DFT results

Crystal  Symmetry  System  Method  Result
In2AlSb3  I-4m2  -  DFT-HSE06  lattice thermal conductivity along the most conductive direction at 300 K from the Boltzmann transport equation with HSE06 15.50 W/mK
CuMg2InSe4  Cm  temperature: 300  DFT-HSE06  lattice thermal conductivity along the most conductive direction at 300 K from the Boltzmann transport equation with HSE06 3.48 W/mK; isotopically pure mean κL at 300 K (HSE06, BTE) 2.99 W/mK; τ_4ph⁻¹/τ_tot⁻¹ for heat-carrying phonons at T = 300 K (HSE06, Boltzmann equation) 18.0 %; Λ at κ_cum/κL = 0.5 (HSE06 phonon BTE, 300 K) 57.1 nm; lattice thermal conductivity along the a axis at 300 K from the Boltzmann transport equation with HSE06 2.93 W/mK; BTE-calculated LTC along the b axis at 300 K using HSE06 3.48 W/mK
PbSb2O6-type SrSb₂O₆  P3̄1m, trigonal  -  DFT-HSE06  lattice thermal conductivity along the most conductive direction at 300 K from the Boltzmann transport equation with HSE06 13.61 W/mK
inverse spinel Mg₂SnO₄  Imma, orthorhombic  -  DFT-HSE06  lattice thermal conductivity along the most conductive direction at 300 K from the Boltzmann transport equation with HSE06 28.16 W/mK
beta-Ca2SiO4  P21/c  temperature: 300  DFT-HSE06  lattice thermal conductivity along the most conductive direction at 300 K from the Boltzmann transport equation with HSE06 2.84 W/mK; isotopically pure mean κL at 300 K (HSE06, BTE) 2.46 W/mK; τ_4ph⁻¹/τ_tot⁻¹ for heat-carrying phonons at T = 300 K (HSE06, Boltzmann equation) 13.8 %; Λ at κ_cum/κL = 0.5 (HSE06 phonon BTE, 300 K) 10.2 nm; lattice thermal conductivity along the a axis at 300 K from the Boltzmann transport equation with HSE06 2.18 W/mK; BTE-calculated LTC along the b axis at 300 K using HSE06 2.84 W/mK
rhombohedral CdAl₄Sb₄S  R3m, rhombohedral  temperature: 300  DFT-HSE06  lattice thermal conductivity along the most conductive direction at 300 K from the Boltzmann transport equation with HSE06 14.44 W/mK; isotopically pure mean κL at 300 K (HSE06, BTE) 12.55 W/mK; τ_4ph⁻¹/τ_tot⁻¹ for heat-carrying phonons at T = 300 K (HSE06, Boltzmann equation) 19.6 %; Λ at κ_cum/κL = 0.5 (HSE06 phonon BTE, 300 K) 94.8 nm; lattice thermal conductivity along the a axis at 300 K from the Boltzmann transport equation with HSE06 14.44 W/mK; BTE-calculated LTC along the b axis at 300 K using HSE06 14.44 W/mK
BaY2O4  Pnma  -  DFT-HSE06  lattice thermal conductivity along the most conductive direction at 300 K from the Boltzmann transport equation with HSE06 8.13 W/mK
rhombohedral KNdO₂  R3̄m, rhombohedral  -  DFT-HSE06  lattice thermal conductivity along the most conductive direction at 300 K from the Boltzmann transport equation with HSE06 7.99 W/mK